formula  space group  system  functional  remark  result
Nb4CrSi3  I4/mcm  -  Meep, on r²SCAN  -  wire-grid extinction ratio at 365 nm 35.4 dB; wire-grid transmittance at 365 nm 64 %
Ho6ErS8  No. 225  -  Meep, on r²SCAN  -  wire-grid extinction ratio at 365 nm 1.8 dB; wire-grid transmittance at 365 nm 89 %
Hg3Pb4  No. 8  -  Meep, on r²SCAN  -  wire-grid extinction ratio at 365 nm 25.4 dB; wire-grid transmittance at 365 nm 75 %
MnI2·2H2O  No. 12  -  Meep, on r²SCAN with the gap of HSE06  -  wire-grid extinction ratio at 365 nm 0.0 dB; wire-grid transmittance at 365 nm 96 %
La2Mn2Co15  No. 166  gap: HSE06, wavelength: 365, period: 100, width: 30, height: 150  an index that was given by hand  with an index that was given by hand  wire-grid extinction ratio at 365 nm 25.4 dB; wire-grid transmittance at 365 nm 68 %; film's refractive index n at 365 nm 1.68; film's extinction coefficient k at 365 nm 2.97
ScCuIn2  Cmcm  gap: HSE06, wavelength: 365, period: 100, width: 30, height: 150  Meep, on PBEsol  -  wire-grid extinction ratio at 365 nm 34.4 dB; wire-grid transmittance at 365 nm 68 %
ScPt2Si  Cmcm  -  Meep, on r²SCAN  -  wire-grid extinction ratio at 365 nm 30.6 dB; wire-grid transmittance at 365 nm 65 %
Gd2Ni2In  No. 65  -  Meep, on r²SCAN  -  wire-grid extinction ratio at 365 nm 26.0 dB; wire-grid transmittance at 365 nm 66 %
Hf2CuSi4  No. 63  -  Meep, on r²SCAN  -  wire-grid extinction ratio at 365 nm 35.9 dB; wire-grid transmittance at 365 nm 64 %
Sc4GeS2  Cmcm  -  Meep, on r²SCAN  -  wire-grid extinction ratio at 365 nm 21.9 dB; wire-grid transmittance at 365 nm 65 %
GaIrO4  I41md  -  Meep, on r²SCAN  -  wire-grid extinction ratio at 365 nm 6.3 dB; wire-grid transmittance at 365 nm 74 %
ScCd3  No. 194  -  Meep, on r²SCAN  -  wire-grid extinction ratio at 365 nm 29.5 dB; wire-grid transmittance at 365 nm 65 %
Sc3Zn3N  Fd-3m  -  Meep, on r²SCAN  -  wire-grid extinction ratio at 365 nm 25.6 dB; wire-grid transmittance at 365 nm 65 %
Pr2Ga2Ge  No. 63  -  Meep, on r²SCAN  -  wire-grid extinction ratio at 365 nm 32.6 dB; wire-grid transmittance at 365 nm 65 %
ZrFe3Ge2  No. 11  gap: HSE06, wavelength: 365, period: 100, width: 30, height: 150  Meep, on r²SCAN  -  wire-grid extinction ratio at 365 nm 28.2 dB; wire-grid transmittance at 365 nm 65 %
Ni3(PO4)(P2O7)  No. 14  gap: HSE06, wavelength: 365, period: 100, width: 30, height: 150  Meep, on r²SCAN with the gap of HSE06  -  wire-grid extinction ratio at 365 nm 2.0 dB; wire-grid transmittance at 365 nm 87 %
SmCrS3  No. 62  -  Meep, on r²SCAN with the gap of HSE06  -  wire-grid extinction ratio at 365 nm 20.7 dB; wire-grid transmittance at 365 nm 70 %
Hf2Se  P63/mmc  -  Meep, on r²SCAN  -  wire-grid extinction ratio at 365 nm 27.7 dB; wire-grid transmittance at 365 nm 66 %
La2NiTiO6  P21/m  -  Meep, on r²SCAN+U with the gap of HSE06  -  wire-grid extinction ratio at 365 nm 0.2 dB; wire-grid transmittance at 365 nm 96 %
PaPb3  No. 221  gap: HSE06, wavelength: 365, period: 100, width: 30, height: 150  Meep, on PBEsol  -  wire-grid extinction ratio at 365 nm 32.4 dB; wire-grid transmittance at 365 nm 70 %
Co2PdTe6  P-31m  -  Meep, on r²SCAN+rVV10  -  wire-grid extinction ratio at 365 nm 25.1 dB; wire-grid transmittance at 365 nm 66 %
Ca4Rh5P5  No. 63  -  Meep, on r²SCAN+rVV10  -  wire-grid extinction ratio at 365 nm 17.5 dB; wire-grid transmittance at 365 nm 62 %
Ni3AlO6  No. 11  -  Meep, on r²SCAN with the gap of HSE06  -  wire-grid extinction ratio at 365 nm 8.5 dB; wire-grid transmittance at 365 nm 82 %
HfTa2N  No. 139  -  Meep, on r²SCAN  -  wire-grid extinction ratio at 365 nm 28.7 dB; wire-grid transmittance at 365 nm 65 %
BaLaO  P4/nmm  -  Meep, on r²SCAN  -  wire-grid extinction ratio at 365 nm 4.8 dB; wire-grid transmittance at 365 nm 50 %
beta-Mg2Si  -  gap: G0W0, wavelength: 365, period: 100, width: 30, height: 150  Meep, on r²SCAN+rVV10 with the gap of G0W0@r²SCAN  -  wire-grid extinction ratio at 365 nm 47.5 dB; wire-grid transmittance at 365 nm 62 %
Lu2Se  P63/mmc  -  Meep, on r²SCAN  -  wire-grid extinction ratio at 365 nm 14.1 dB; wire-grid transmittance at 365 nm 70 %
RbB6  No. 221  -  Meep, on r²SCAN  -  wire-grid extinction ratio at 365 nm 7.9 dB; wire-grid transmittance at 365 nm 75 %
YCu2Si2  No. 139  -  Meep, on r²SCAN  -  wire-grid extinction ratio at 365 nm 28.2 dB; wire-grid transmittance at 365 nm 65 %
Mn2FeSn3  No. 65  -  Meep, on r²SCAN  -  wire-grid extinction ratio at 365 nm 30.7 dB; wire-grid transmittance at 365 nm 66 %
Sc3Cu4Ge4  No. 71  gap: HSE06, wavelength: 365, period: 100, width: 30, height: 150  Meep, on PBEsol  -  wire-grid extinction ratio at 365 nm 31.5 dB; wire-grid transmittance at 365 nm 66 %
MgZnSn2As4  I-4  gap: own, wavelength: 365, period: 100, width: 30, height: 150  Meep, on r²SCAN+rVV10  -  wire-grid extinction ratio at 365 nm 26.9 dB; wire-grid transmittance at 365 nm 66 %